Calculated properties

| Compound | System | Method | Remark | Result |
|---|---|---|---|---|
| β-Si₃N₄(0001) with surface densities of 6.0 NH₂/nm² and 6.0 NH/nm² | etch step (*N)2Si(OH)2 + H2O(g) + NH3(g) → (*N)Si(OH)3 + *NH + NH3(g) (H2O breaking the Si-N back bond, with NH3 as the proton's relay; once the site has reacted with 1 H2O; the site also has a dative bond to *NH2), 1.50 nm² surface cell | ωB97M-V//r²SCAN+rVV10 with a CCSD(T) cluster correction | not checked against measurements | co-adsorption energy of both molecules before reaction (negative if bound) -0.92 eV |
| OH-covered m-HfO₂(001) with 7.6 nm⁻² bridge-bonded OH | etch step *Hf + *OH + HF(g) + HF(g) → *Hf-F + HF(g) + H2O(g) (HF turning OH into H2O, with a second HF as the proton's relay), 1.06 nm² surface cell | r²SCAN+rVV10 | not checked against measurements | co-adsorption energy of both molecules before reaction (negative if bound) -1.43 eV; overall reaction energy, separated reactants to separated products 0.20 eV; most favorable ΔEr among the sites examined, with reactants and products both at infinite separation -0.46 eV; E(adsorbed products) − E(separated reactants) -1.85 eV |
| hydroxylated α-cristobalite SiO₂(101) (4.9 OH/nm², single silanols) | etch step (*O)SiF3 + HCl(g) + NH3(g) → *OH + NH3(g) + SiClF3(g) (HCl breaking the last Si-O back bond, with NH3 as the proton's relay; once the site has reacted with 2 HF), 1.63 nm² surface cell | RPBE//r²SCAN+rVV10 | not checked against measurements; a proton is already shared or passed in the adsorbed state | co-adsorption energy of the two reactant molecules (negative if bound) -1.04 eV |
| Ge(111), with one H on each top Ge atom | etch step (*Ge)GeH(OH)2 + HF(g) + H2O(g) → *GeH + GeHF(OH)2(g) + H2O(g) (HF breaking the last Ge-Ge back bond, with H2O as the proton's relay), 1.25 nm² cell | HSE06-D3(BJ)//r²SCAN+rVV10 | not checked against measurements | co-adsorption energy of the two reactant molecules (negative if bound) -1.10 eV; overall reaction energy (isolated reactants to isolated products) 0.11 eV; final-state energy relative to the separated reactants (products still adsorbed) -0.47 eV; total desorption energy of the two gaseous products 0.58 eV |
| hydroxylated monoclinic ZrO₂(001) (7.5 nm⁻² bridging OH) | etch step *Zr + *OH + HF(g) + H2O(g) → *Zr-F + H2O(g) + H2O(g) (HF turning OH into H2O, with H2O as the proton's relay), 1.07 nm² surface cell | r²SCAN+rVV10 | not checked against measurements | co-adsorption energy of the two reactant molecules (negative if bound) -1.71 eV; overall reaction energy (isolated reactants to isolated products) 0.11 eV; rxn energy (sep. reactants → sep. products, best site found) -0.49 eV; final-state energy relative to the separated reactants (products still adsorbed) -1.38 eV |
| fluorinated rutile GeO₂(110) with 5.6 terminal and 5.6 bridging F per nm² | etch step *GeF2 + *O + HF(g) + H2O(g) → *GeF2-F + *O-H + H2O(g) (HF splitting its H-F bond over GeF2 and O, with H2O as the proton's relay), one Ge whose initial neighbour distances are O 1.84, O 1.84, O 1.86, O 1.86, F 1.92, F 1.92 Å, in a 1.07 nm² cell | r²SCAN+rVV10 | not checked against measurements; sensitive to the slab's thickness | co-adsorption energy of the two reactant molecules (negative if bound) -0.94 eV |
| OH/H₂O-terminated GaN(0001) (3:1 ratio, one ligand on every top Ga) | etch step *Ga + *OH + HCl(g) + H2O(g) → *Ga-Cl + H2O(g) + H2O(g) (HCl turning OH into H2O, with H2O as the proton's relay), 1.05 nm² surface cell | r²SCAN+rVV10 | not checked against measurements; the polar slab has an unscreened field; the surface is metastable, as it has a lower form | co-adsorption energy of both molecules before reaction (negative if bound) -1.13 eV; overall reaction energy, separated reactants to separated products -0.58 eV; most favorable ΔEr among the sites examined, with reactants and products both at infinite separation -0.61 eV; E(adsorbed products) − E(separated reactants) -1.08 eV; total desorption energy of both gaseous products 0.50 eV |
| β-Ga₂O₃(010) covered by 2.9 terminal F and 8.7 bridging F atoms per nm² | etch step *GaF3 + *O + HF(g) + H2O(g) → *GaF3-F + *O-H + H2O(g) (HF splitting its H-F bond over GaF3 and O, with H2O as the proton's relay), 1.37 nm² surface cell | rev-vdW-DF2//r²SCAN+rVV10 | not checked against measurements; the surface is metastable, as it has a lower form | co-adsorption energy of the two reactant molecules (negative if bound) -2.37 eV; overall reaction energy (isolated reactants to isolated products) -0.72 eV |
| amorphous Si2N2O with 1.7 NH2, 3.4 OH and 3.4 NH per nm² | etch step (*NH)(*O)Si(OH)2 + H2O(g) + H2O(g) → (*NH)Si(OH)3 + *OH + H2O(g) (H2O breaking the Si-O back bond, with a second H2O as the proton's relay; once the site has reacted with 1 H2O), at the Si that starts bonded to O at 1.62, O at 1.63, O at 1.66 and N at 1.71 Å, whose 1.66 Å bond breaks, 1.18 nm² cell | HSE06-D3(BJ)//r²SCAN+rVV10 | not checked against measurements; one patch of a glass that a learned potential made; one site of one small amorphous model; the surface is metastable, as it has a lower form | co-adsorption energy of the two reactant molecules (negative if bound) -1.52 eV; rxn energy (sep. reactants → sep. products, best site found) -0.17 eV |
| fluorinated rutile SnO₂(110) with 4.7 terminal and 4.7 bridging F per nm² | etch step *SnF2 + *O + HF(g) + HF(g) → *SnF2-F + *O-H + HF(g) (HF splitting its H-F bond over SnF2 and O, with a second HF as the proton's relay), one Sn whose initial neighbour distances are O 2.02, O 2.02, O 2.03, O 2.03, F 2.08, F 2.08 Å, in a 1.29 nm² cell | RPBE//r²SCAN+rVV10 | not checked against measurements; sensitive to the slab's thickness | co-adsorption energy of the two reactant molecules (negative if bound) 0.02 eV; overall reaction energy (isolated reactants to isolated products) 1.72 eV; final-state energy relative to the separated reactants (products still adsorbed) 1.46 eV; energy required to desorb the volatile reaction product 0.25 eV |
| AlN(0001) with 0.75 ML OH and 0.25 ML H₂O on the top-layer Al sites | etch step *Al + *OH + HCl(g) + H2O(g) → *Al-Cl + H2O(g) + H2O(g) (HCl turning OH into H2O, with H2O as the proton's relay), 1.00 nm² surface cell | rev-vdW-DF2//r²SCAN+rVV10 | not checked against measurements; the polar slab has an unscreened field; the surface is metastable, as it has a lower form | co-adsorption energy of the two reactant molecules (negative if bound) -0.96 eV |
| (001) face of tetragonal SrTiO₃, SrO-terminated and hydroxylated, with 3.3 OH bridging pairs of Sr and 3.3 lattice OH per nm² | etch step *Ti + *OH + HF(g) + NH3(g) → *Ti-F + H2O(g) + NH3(g) (HF turning OH into H2O, with NH3 as the proton's relay, with its F going to Ti), 1.21 nm² surface cell | HSE06-D3(BJ)//r²SCAN+rVV10 | not checked against measurements; the surface is metastable, as it has a lower form | co-adsorption energy of both molecules before reaction (negative if bound) -1.45 eV; overall reaction energy, separated reactants to separated products 0.27 eV; most favorable ΔEr among the sites examined, with reactants and products both at infinite separation -0.22 eV; E(adsorbed products) − E(separated reactants) -1.17 eV |
| wurtzite ZnO(101̄0) fluorinated to 11.9 F nm⁻² | etch step *ZnF + *O + HF(g) + HF(g) → *ZnF-F + *O-H + HF(g), where F is shared with Zn and Zn (HF splitting its H-F bond over ZnF and O, with a second HF as the proton's relay), site Zn initially bonded to O (1.88 Å), O (1.93 Å), O (1.99 Å) and F (2.05 Å), 1.34 nm² cell | RPBE//r²SCAN+rVV10 | not checked against measurements; the surface is metastable, as it has a lower form | co-adsorption energy of the two reactant molecules (negative if bound) -0.26 eV; overall reaction energy (isolated reactants to isolated products) -0.19 eV; final-state energy relative to the separated reactants (products still adsorbed) -0.45 eV; energy required to desorb the volatile reaction product 0.26 eV |